Calculated properties

La3PtIn (C2/m) by r²SCAN => electrons per atom (filled shells, In 5s) 1.2, band centre from the Fermi level (filled shells, In 5s) -5.30 eV, electrons per atom (filled shells, In 5p) 2.2, band centre from the Fermi level (filled shells, In 5p) -1.35 eV
Sr2Pd3O8 (C2/m) by r²SCAN => electrons per atom (filled shells, Pd 4d) 7.9, band centre from the valence band top (filled shells, Pd 4d) -3.93 eV, electrons per atom (filled shells, O 2p) 4.9, band centre from the valence band top (filled shells, O 2p) -3.03 eV
Ni2BiS (I-42d) by r²SCAN => electrons per atom (filled shells, S 3p) 4.6, band centre from the Fermi level (filled shells, S 3p) -5.71 eV
Eu2FeSbO6 (C2/m) by r2SCAN+U => electrons per atom (filled shells, Sb 5s) 0.6, band centre from the Fermi level (filled shells, Sb 5s) -9.89 eV, electrons per atom (filled shells, Sb 5p) 1.0, band centre from the Fermi level (filled shells, Sb 5p) -6.69 eV, electrons per atom (filled shells, O 2p) 5.0, band centre from the Fermi level (filled shells, O 2p) -4.28 eV
La3(TeO6)(BO3) (P63) by r²SCAN => electrons per atom (filled shells, La 5d) 1.1, band centre from the valence band top (filled shells, La 5d) -2.28 eV, electrons per atom (filled shells, La 4f) 0.2, band centre from the valence band top (filled shells, La 4f) -1.36 eV, electrons per atom (filled shells, B 2p) 1.0, band centre from the valence band top (filled shells, B 2p) -3.97 eV
RbMgTiF6 (Imma) by r2SCAN+U => electrons per atom (filled shells, Rb 4p) 6.0, band centre from the valence band top (filled shells, Rb 4p) -11.29 eV, electrons per atom (filled shells, Ti 3d) 1.9, band centre from the valence band top (filled shells, Ti 3d) -3.64 eV, electrons per atom (filled shells, F 2p) 5.7, band centre from the valence band top (filled shells, F 2p) -5.54 eV
Ac2SeO6 (Fm-3m) by r²SCAN => electrons per atom (filled shells, Ac 6d) 1.0, band centre from the valence band top (filled shells, Ac 6d) -2.32 eV, electrons per atom (filled shells, Ac 5f) 0.4, band centre from the valence band top (filled shells, Ac 5f) -1.98 eV, electrons per atom (filled shells, Se 4p) 1.4, band centre from the valence band top (filled shells, Se 4p) -5.49 eV
Rh2GaAl (Fm-3m) by r²SCAN => electrons per atom (filled shells, Al 3p) 2.0, band centre from the Fermi level (filled shells, Al 3p) -5.03 eV
BaAgZnF6 (C2) by r²SCAN => electrons per atom (filled shells, F 2p) 5.8, band centre from the valence band top (filled shells, F 2p) -2.92 eV
C20H22F4I2N4O2 (P-1) by r2SCAN+rVV10 => electrons per atom (filled shells, C 2p) 2.7, band centre from the valence band top (filled shells, C 2p) -5.08 eV, electrons per atom (filled shells, H 1s) 0.7, band centre from the valence band top (filled shells, H 1s) -5.48 eV, electrons per atom (filled shells, O 2p) 4.7, band centre from the valence band top (filled shells, O 2p) -2.94 eV
Ta3RuN (Cmcm) by r²SCAN => electrons per atom (filled shells, Ta 5d) 3.7, band centre from the Fermi level (filled shells, Ta 5d) -3.11 eV, electrons per atom (filled shells, Ru 4d) 7.3, band centre from the Fermi level (filled shells, Ru 4d) -3.13 eV, electrons per atom (filled shells, N 2p) 4.1, band centre from the Fermi level (filled shells, N 2p) -6.79 eV
ScMg8 (I4/mmm) by r²SCAN => electrons per atom (filled shells, Sc 3d) 2.4, band centre from the Fermi level (filled shells, Sc 3d) -1.00 eV
TiTaMo (Cmcm) by r²SCAN => electrons per atom (filled shells, Ti 3d) 2.9, band centre from the Fermi level (filled shells, Ti 3d) -1.21 eV, electrons per atom (filled shells, Ta 5d) 3.9, band centre from the Fermi level (filled shells, Ta 5d) -1.96 eV, electrons per atom (filled shells, Mo 4d) 5.4, band centre from the Fermi level (filled shells, Mo 4d) -1.89 eV
ordered Mg0.2Hg0.8S (P3m1) by r2SCAN+rVV10 => electrons per atom (filled shells, Hg 5d) 10, band centre from the valence band top (filled shells, Hg 5d) -6.54 eV, electrons per atom (filled shells, S 3p) 5.1, band centre from the valence band top (filled shells, S 3p) -2.74 eV
MgCo2Ge (Fm-3m) by r²SCAN => electrons per atom (filled shells, Co 3d) 8.1, band centre from the Fermi level (filled shells, Co 3d) -1.93 eV, electrons per atom (filled shells, Ge 4s) 1.5, band centre from the Fermi level (filled shells, Ge 4s) -10.01 eV, electrons per atom (filled shells, Ge 4p) 3.5, band centre from the Fermi level (filled shells, Ge 4p) -4.52 eV
KLi3Fe(C2O4)3 (C2/c) by r2SCAN+U => electrons per atom (filled shells, K 3p) 6.0, band centre from the valence band top (filled shells, K 3p) -13.37 eV, electrons per atom (filled shells, Fe 3d) 6.2, band centre from the valence band top (filled shells, Fe 3d) -3.16 eV, electrons per atom (filled shells, C 2p) 1.4, band centre from the valence band top (filled shells, C 2p) -6.89 eV
Ti2NiPtSn2 (Pm) by r²SCAN => electrons per atom (filled shells, Sn 5s) 1.4, band centre from the valence band top (filled shells, Sn 5s) -7.80 eV, electrons per atom (filled shells, Sn 5p) 3.2, band centre from the valence band top (filled shells, Sn 5p) -2.84 eV
Sc2TiAuO (P4/mmm) by r²SCAN => electrons per atom (filled shells, O 2p) 4.9, band centre from the Fermi level (filled shells, O 2p) -7.27 eV
SrCuTeF (P4/nmm) by r²SCAN => electrons per atom (filled shells, F 2p) 5.8, band centre from the valence band top (filled shells, F 2p) -6.45 eV
Ba6Rh2Te (P-31m) by r²SCAN => electrons per atom (filled shells, Ba 5p) 6.0, band centre from the Fermi level (filled shells, Ba 5p) -14.16 eV, electrons per atom (filled shells, Rh 4d) 9.1, band centre from the Fermi level (filled shells, Rh 4d) -1.65 eV, electrons per atom (filled shells, Te 5s) 1.9, band centre from the Fermi level (filled shells, Te 5s) -11.18 eV
Sc2NiPdSb2 (Pm) by r²SCAN => electrons per atom (filled shells, Sb 5s) 1.6, band centre from the valence band top (filled shells, Sb 5s) -10.34 eV, electrons per atom (filled shells, Sb 5p) 3.9, band centre from the valence band top (filled shells, Sb 5p) -3.60 eV
Y6NiPt (Pmc21) by r²SCAN => electrons per atom (filled shells, Y 4d) 2.0, band centre from the Fermi level (filled shells, Y 4d) -1.37 eV, electrons per atom (filled shells, Ni 3d) 8.9, band centre from the Fermi level (filled shells, Ni 3d) -2.01 eV, electrons per atom (filled shells, Pt 5d) 8.9, band centre from the Fermi level (filled shells, Pt 5d) -3.81 eV
C11H8FNO (P-1) by r2SCAN+rVV10 => electrons per atom (filled shells, C 2p) 2.7, band centre from the valence band top (filled shells, C 2p) -5.19 eV, electrons per atom (filled shells, H 1s) 0.7, band centre from the valence band top (filled shells, H 1s) -6.71 eV, electrons per atom (filled shells, O 2p) 4.6, band centre from the valence band top (filled shells, O 2p) -3.50 eV
Ta2Au (P42/mnm) by r²SCAN => electrons per atom (filled shells, Ta 5d) 4.1, band centre from the Fermi level (filled shells, Ta 5d) -2.26 eV, electrons per atom (filled shells, Au 5d) 9.4, band centre from the Fermi level (filled shells, Au 5d) -5.83 eV